Simulation summary

compound  system  method  remark  result
SiN(ads) on Rh(111)  -  optB88-vdW//rev-vdW-DF2  the same calculation in rev-vdW-DF2 missed its lab check  formation energy (gas-phase references: NH₃, SiH₄, H₂) -0.53 eV
MoI₂(ads) on O-precovered Mo(110) with an O areal density of 6.2 × 10^14 cm⁻²  surface cell area 1.12 nm²  optB88-vdW//rev-vdW-DF2  the same calculation in rev-vdW-DF2 missed its lab check on clean surfaces; the layer rearranges into a higher form than its reference, and a lower one may exist  reaction energy of formation from solid molybdenum, gaseous HI and gaseous H₂ -2.80 eV
CH2CC adsorbed on Al-terminated Al3Ta(110)  -  rev-vdW-DF2  this method missed its lab check  formation energy ΔEf with respect to gaseous CH₄ and H₂ 4.20 eV
interstitially incorporated N₂ molecule in underdense amorphous InGaZnO₄ (density 4.75 g cm⁻³)  next to a void, where at charge 0 it settles as molecular N₂, both N atoms lacking metal bonds, Fermi level at the bottom of the conduction band, N₂ gas as the reference state  HSE06  a learned potential made the glass; not checked against measurements; without dispersion; one site in one model  charged-state formation energy (q = 0) -0.03 eV
CoCp adsorbed on Al/Co-terminated CoAl(110)  -  RPBE//rev-vdW-DF2  the same calculation in rev-vdW-DF2 missed its lab check; may include the slab's own magnetism  reaction energy of formation from solid cobalt, gaseous CH₄ and gaseous H₂ 5.98 eV
SiC on the Co/Si-terminated (100) surface of CoSi  -  optB88-vdW//rev-vdW-DF2  the same calculation in rev-vdW-DF2 missed its lab check  formation energy (gas-phase references: CH₄, SiH₄, H₂) 1.74 eV
CH₃NH on the Co/Si-terminated (110) surface of CoSi₂  -  rev-vdW-DF2  this method missed its lab check  formation energy (gas-phase references: CH₄, NH₃, H₂) -0.27 eV
surface-bound CCCCC on silicon-terminated C54-TiSi₂(111)  -  optB88-vdW//rev-vdW-DF2  the same calculation in rev-vdW-DF2 missed its lab check  formation energy ΔEf with respect to gaseous CH₄ and H₂ 8.01 eV
CH₃C(CH)CH₃(ads) on Ru(0001)  -  RPBE//rev-vdW-DF2  the same calculation in rev-vdW-DF2 missed its lab check  formation energy ΔEf with respect to gaseous CH₄ and H₂ 3.68 eV
peroxide defect formed by hole self-trapping (charge state +2) in amorphous In-Ga-Zn-O (In:Ga:Zn = 1:2:1)  mean of sites at the valence band edge, Fermi level at the conduction band edge, with respect to the perfect film  DD-PBE0  a learned potential made the glass; not checked against measurements, and a related check on crystals missed  charged-state formation energy (q = +2) 4.56 eV
cyclo[CCHCHCHCH] adsorbed on Si-terminated Mo3Si(110)  -  optB88-vdW//rev-vdW-DF2  the same calculation in rev-vdW-DF2 missed its lab check  formation energy ΔEf with respect to gaseous CH₄ and H₂ 5.26 eV
SiN adspecies on the Si termination of TaSi₂(10-12)  -  RPBE//rev-vdW-DF2  the same calculation in rev-vdW-DF2 missed its lab check  formation energy (gas-phase references: NH₃, SiH₄, H₂) -0.39 eV
N on O's site in amorphous In-Ga oxide (In:Ga = 1:1)  at an O site originally bonded to Ga at 1.88 Å, Ga at 1.93 Å, In at 2.17 Å, Fermi level at the conduction band minimum, against ½N2 and ½O2  DD-PBE0  a learned potential made the glass; not checked against measurements, and a related check on crystals missed; a single hole may be bound too weakly; one site in one model  charged-state formation energy (q = 0) 4.98 eV
adsorbed SiH₃SiH₂SiH₂ on the Ni-terminated (100) surface of δ-Ni₂Si (axis convention b < a < c)  -  r2SCAN+rVV10//rev-vdW-DF2  the same calculation in rev-vdW-DF2 missed its lab check; an adsorbate has partly split  formation energy ΔEf with respect to gaseous SiH₄ and H₂ -4.16 eV
TiBr adsorbed on the Si-terminated TiSi(210) surface (b < c < a)  -  RPBE//rev-vdW-DF2  the same calculation in rev-vdW-DF2 missed its lab check  reaction energy of formation from solid titanium, gaseous HBr and gaseous H₂ -1.16 eV
interstitial-type O defect near the boundary of non-crystalline Al₂O₃ on non-crystalline InGaZn₄O₇  0.6 Å into the amorphous InGaZn4O7 from interface 2, bonded to 1 In + 1 O + 1 Zn at charge 0, bonded to 1 Al + 2 In + 1 Zn at charge -2, Fermi level at the VBM of amorphous InGaZn4O7, against O2 molecules  HSE06  one site in one model; not converged with the cell's size; not checked against measurements  ΔHf (q = -1) 2.50 eV; ΔHf (q = -2) 3.91 eV